DFT results

1. bare ruthenium(0001), reaction Ru(tmm)(CO)3 → Ru(tmm)(CO)2* + CO* (Ru(tmm)(CO)3 = tricarbonyl(trimethylenemethane)ruthenium) at a full inhibitor layer of ethanethiol (bound by EtSH → C2H5S* + ½ H2; 6.3 per nm²), less one molecule per cell,, 10 Pa gas pressure, 1.57 nm² cell: transition-state theory on optB88-vdW//r2SCAN+rVV10 (remark: not checked against measurements; a spectator ligand has slipped on or left its metal; from a constrained structure, not a true saddle; the inhibitors move aside, over an unknown barrier; the top may be a constrained point on the way into the layer; with estimated vibrations) log10 of the backward rate constant (s⁻¹) at 250 °C 1.5
2. gaseous Mo(NMe2), name: (dimethylamido)molybdenum: CCSD(T)//ωB97X-D3(BJ) (remark: not checked against measurements) vertical ionization potential 6.17 eV, adiabatic ionization energy (AIE) 6.06 eV, vertical electron affinity 0.64 eV, electron affinity (adiabatic) 0.70 eV, first VDE of the corresponding monoanion 0.70 eV
3. gaseous SiF3(OEt)⁻, doublet, anion of: ethoxytrifluorosilane: ωB97X-D3(BJ) (remark: the ion is at best metastable) zero point energy (ZPE) 2.130 eV
4. solid Y(diglyme)(hfac)3, molecular crystal, space group Pna21, 4 formula units per primitive cell, hypothetical packing copied from the Tb analogue: rev-vdW-DF2 crystal density 1.834 g/cm³, shortest unit-cell edge 11.135 angstrom, second-longest unit-cell edge 12.363 angstrom, largest unit cell dimension 22.206 angstrom